Simulation summary

r2SCAN run on Bi₂Ir₂Cs (#139), wavelength: 560, thickness: 10 finished: contrast of the reflectance between polarisations at 560 nm = 11 points, mean absorption of a small sphere in water from 400 to 700 nm = 14.2 μm² per μm³, mean absorption of a small sphere in water from 700 to 1350 nm = 4.3 μm² per μm³, mean ε2 of the transitions between bands from 800 to 2500 nm = 5.7